DFT results

r2SCAN+rVV10 predicts that an O atom (in a molecule with no bond to the surface; bonded to C; accepting 2 H bonds from O) of intact adsorbed acetic acid on hydroxylated α-cristobalite SiO2(101) (single silanols, 4.9 OH/nm²) (coverage 0.61 × 10¹⁴ cm⁻²) has a bond length O-C of 1.23 Å, a shortest hydrogen-bond length from H to its acceptor (accepted from O) of 1.66 Å and a height above the adsorbate-free surface's top heavy atom of 1.2 Å.